1. hexagonal Ga₂S₃, biaxial ε_∥ = -1%, (0001) plane: DFT-r2SCAN (remark: doubtful: two programs disagree under PBEsol) avg. NN distance r_NN 2.245 Å, minimum first-shell coordination distance d_min of Ga 2.198 Å, d_max from Ga to its first coordination shell 2.328 Å